First-principles data

La2ScAg [P4mm], neutral Ag-on-Sc antisite, 32-atom cell; DFT-HSE06; density of states within about 0.4 eV of the Fermi energy: 1.036 states/eV per atom
In₃La₉N₂ [No. 164], neutral lanthanum self-interstitial, supercell of 28 atoms; DFT-r2SCAN; density of states within about 0.4 eV of the Fermi energy: 0.841 states/eV per atom
Ga₂Ir₄ScMg [No. 123], tin at the gallium position (site 2 of 2), with 25% tin; DFT-r2SCAN; density of states within about 0.4 eV of the Fermi energy: 0.147 states/eV per atom
Ti8FeCo3In4 [P1]; vdW-DF-C09; density of states within about 0.4 eV of the Fermi energy: 0.880 states/eV per atom
Co₇Zr₄Ge₆ [No. 229], nickel at the germanium position, 1 of 12 replaced; DFT-PBEsol; density of states within about 0.4 eV of the Fermi energy: 0.566 states/eV per atom
CuNi₃Fe₂ [No. 123]; GAM; density of states within about 0.4 eV of the Fermi energy: 0.789 states/eV per atom; spin polarisation near the Fermi level: -62.06 %; largest local magnetic moment (spin contribution): 2.817 μ_B
In₃CuPd₂La₃ [No. 157], neutral copper on the indium site, supercell of 27 atoms; DFT-PBEsol; density of states within about 0.4 eV of the Fermi energy: 0.618 states/eV per atom
Ti5GeSb2 [C2/c], Si substituting for Ge, 1 in 4; DFT-r2SCAN; density of states within about 0.4 eV of the Fermi energy: 0.795 states/eV per atom
W₃ZrHf₂C₆ [No. 12]; r²SCAN-L; density of states within about 0.4 eV of the Fermi energy: 0.285 states/eV per atom
Sr₂N₂I [No. 15]; DFT-PBEsol; density of states within about 0.4 eV of the Fermi energy: 0.400 states/eV per atom
CuAu₃Pd₂ [No. 12]; HSEsol; density of states within about 0.4 eV of the Fermi energy: 0.276 states/eV per atom
GaRhIrTi [No. 119]; DFT-HSE06; density of states within about 0.4 eV of the Fermi energy: 0.209 states/eV per atom
TiHfGe [No. 157], neutral missing germanium atom (next to 3 Hf and 6 Ti), supercell of 27 atoms; DFT-r2SCAN; density of states within about 0.4 eV of the Fermi energy: 0.627 states/eV per atom
Pd₂Mg [No. 62]; TM; density of states within about 0.4 eV of the Fermi energy: 0.376 states/eV per atom
HfZrIr4Zn2 [P4/mmm], Sc substituting for Zr, 1 in 4; SOGGA (remark: doubtful); density of states within about 0.4 eV of the Fermi energy: 0.180 states/eV per atom
Al₂CoFe [No. 123], zinc at the aluminum position, 1 of 16 replaced; DFT-r2SCAN; density of states within about 0.4 eV of the Fermi energy: 0.549 states/eV per atom; spin polarisation near the Fermi level: -21.23 %; net μ_spin per cell: 3.201 μ_B; largest local magnetic moment (spin contribution): 1.649 μ_B